First-principles data

When an O atom (bonded to 2 In, 1 Ga and 1 Zn; 3.24 Å from the defect) at an O vacancy (charge +2; the missing O was bonded to 2 In, 1 Ga and 1 Zn; nearest metals Zn at 1.9 Å, Ga at 2.0 Å, In at 2.4 Å, In at 2.6 Å and Ga at 3.3 Å) in a-InGaZnO (In:Ga:Zn = 2:1:2) is calculated with HSE06 on r2SCAN geometries (remark: such values missed their lab check; a learned potential made the glass; the sign means little, as η is near 1), the nuclear quadrupole coupling constant C_Q of ¹⁷O is 2.94 MHz. When the gas-phase dissociation Ta(NtBu)H2⁻ → Ta(NtBu)H⁻ + H is calculated with ωB97M-V//ωB97X-D3(BJ) (remark: not checked against measurements; a ground state's spin is unsure), the energy of dissociation at 0 K is 3.12 eV. We ran PBEsol on an interstitial H atom at the Σ5 (310)[001] symmetric tilt boundary of fluorite-structured CoSi2 (one solute atom per 0.89 nm²) (remark: not checked against measurements; the fracture surfaces are metastable) and found that its Rice-Wang ΔW_sep per solute, no solute migration to a better surface site after cleavage (< 0 embrittling) is -0.54 eV. When a Hf atom (in Cl3Hf; bonded to 3 Cl, and to As of the surface) of the adsorbed product of the step HfCl4 → HfCl3* + Cl* on clean (110)-oriented GaAs surface (coverage 0.74 per nm²) is calculated with PBEsol ΔSCF on r2SCAN+rVV10 geometries (remark: not checked against measurements; the product may have lower forms; less sure, as electrons probably drifted into a level that the hole pulls down; less sure for a transition metal in a compound), the Hf 4f7/2 XPS peak shift in binding energy, referenced to Hf with 4 bonded Cl neighbours in HfCl4 vapour is -2.18 eV. When Sc at the (10-11)[1-210] symmetric tilt grain boundary in hcp Ru (one solute atom per 0.66 nm²) is calculated with RPBE (remark: only its sign in r2SCAN was checked against measurements), the effect of solute on work of separation, per solute atom, Rice-Wang (positive = cohesion-enhancing, negative = embrittling), ground-state solute site on either fracture surface is -1.11 eV. We ran ωB97X-D3(BJ) on gaseous Mo(CO)2(NH3)⁺ (quartet, cation of: amminedicarbonylmolybdenum) (remark: a ground state's spin is unsure) and found that its length of the shortest bond between central Mo and ligand C is 1.995 Å, its largest Mo–C separation between centre and ligand is 2.062 Å, its d(Mo–N) is 2.282 Å, its angle between two Mo–C bonds is 87 deg, its C-Mo-N bond angle (min.) is 99 deg and its ∠(C–Mo–N)_max is 174 deg. When gaseous VCp2 (name: bis(cyclopentadienyl)vanadium) is calculated with binary-encounter-Bethe (BEB) theory on Hartree-Fock orbitals with an ωB97M-V threshold (remark: not checked against measurements; Hartree-Fock's electronic state may differ from DFT's), the total electron-impact ionization cross section at 50 eV is 24.7 Å², the total electron-impact ionization cross section at 70 eV is 25.9 Å², the total electron-impact ionization cross section at 100 eV is 25.1 Å², the total electron-impact ionization cross section at 200 eV is 19.9 Å², the total electron-impact ionization cross section at 500 eV is 11.7 Å² and the total electron-impact ionization cross section at 1000 eV is 7.14 Å². When an O atom (bonded to 2 In, 1 Ga and 1 Zn; 3.81 Å from the defect) at an O vacancy holding one H (charge -1; as H on metal; the missing O was bonded to 3 In and 1 Ga; nearest metals Zn at 1.4 Å, In at 1.8 Å, In at 2.3 Å, Ga at 3.0 Å and Ga at 3.5 Å) in low-density non-crystalline InGaZnO4 (mass density 5.53 g/cm³) is calculated with r²SCAN (remark: not checked against measurements; a learned potential made the glass; metals trap two of the electrons, and in HSE06 such forms are almost never as stable as charge +1; includes a lasting rearrangement of the glass; without the cell's charged background, about 0.2 eV higher per unit of positive charge; with the core hole its sign may differ), the initial-state contribution to the O 1s binding energy shift from the average over O atoms in the defect-free film is 0.36 eV and the initial-state contribution to the O 1s binding energy shift, referenced to the same atom with no defect present is 0.14 eV. We ran optB88-vdW//rev-vdW-DF2 on the reaction Al(CH3CH(CH2)CH3)I* → Al(CH3CH(CH2)CH3)* + I* on Al-terminated θ-CuAl2(001) (remark: this method puts whole depositions too far uphill) and found that its energy of reaction with all species adsorbed separately is 0.33 eV. When an In atom (bonded to 5 O at 2.04 to 2.21 Å) in amorphous In-Ga-Zn oxide (In:Ga:Zn = 2:1:1) (defect-free, quenched sample 4) is calculated with r²SCAN (remark: such values missed their lab check, which had only other elements; a learned potential made the glass), the ¹¹⁵In NMR quadrupolar coupling parameter C_Q is 243 MHz and the electric field gradient asymmetry parameter is 0.81. We ran DD-RSH-CAM on C_O in rutile germanium oxide (P42/mnm) and found that its ZPL position for hole capture by a center of charge -1 is 3.17 eV, its d_FC (hole capture, initial charge state -1) is 0.99 eV, its mean phonon energy of the q → q + 1 hole-capture transition with q = -1 is 77 meV, its lower limit on the Huang–Rhys factor for hole capture by a center of charge -1 is 12.9, its classical barrier for nonradiative hole capture in charge state -1 is 1.19 eV and its free-to-bound emission peak (radiative hole capture, initial q = -1) is 2.17 eV. When a free pair of neutral hydrogen and tin atoms (lowest electronic state found, relative to the separate atoms) is calculated with scalar-relativistic r2SCAN (remark: not checked against measurements), the interatomic potential at 0.25 Å is 660.8 eV, the interatomic potential at 0.3 Å is 447.8 eV, the interatomic potential at 0.35 Å is 310.1 eV, the interatomic potential at 0.4 Å is 219.1 eV, the interatomic potential at 0.45 Å is 158.1 eV and the interatomic potential at 0.5 Å is 116.6 eV. When N_i in the W(110)-electrode/amorphous SiO2/W(110)-electrode stack with 1.8 nm⁻² of excess O (1.3 Å from the electrode's outer plane at interface 1, 8.8×10¹³ per cm²) is calculated with PBEsol (remark: one site in one model; not checked against measurements), the E_f at the electrode's E_F (N2 molecule reference) is -1.77 eV. When gaseous WCl5(NEtMe) is calculated with PBE0-D3(BJ), the shortest centre–ligand W–Cl bond length is 2.300 Å, the r_max(W–Cl), central atom to ligand is 2.323 Å, the W-N bond length (central atom to ligand) is 1.932 Å, the intrinsic atomic orbital (IAO) charge of the central W atom is 1.40 e and the Q_Bader of the central W is 2.61 e. We ran r2SCAN + T-matrix and Boltzmann transport on Si_i in boron nitride (BN) (F-43m) (neutral, 1e20 defects/cm³) (remark: this method missed its lab check) and found that its mean phonon scattering rate at 3 THz due solely to defect-induced IFC changes is 6.7 ns⁻¹, its mean phonon scattering rate at 4 THz due solely to defect-induced IFC changes is 39 ns⁻¹, its mean phonon scattering rate at 6 THz due solely to defect-induced IFC changes is 420 ns⁻¹, its mean phonon scattering rate at 8 THz due solely to defect-induced IFC changes is 130 ns⁻¹, its mean phonon scattering rate at 12 THz due solely to defect-induced IFC changes is 180 ns⁻¹ and its mean phonon scattering rate at 16 THz due solely to defect-induced IFC changes is 190 ns⁻¹. When interstitial hydrogen at an a-type threading edge dislocation (TED) in gallium mononitride (GaN) (P63mc) (Burgers vector 1/3⟨11-20⟩, line along [0001], glide plane (1-100), core structure: 5/7 ring, one defect per 10.4 Å of line) is calculated with r²SCAN (remark: this method missed its lab check in Si), the dislocation binding energy for a Fermi level 1.14 eV above the valence band maximum, positive if attractive is 2.61 eV and the dislocation binding energy for a Fermi level 1.99 eV above the valence band maximum, positive if attractive is 3.88 eV.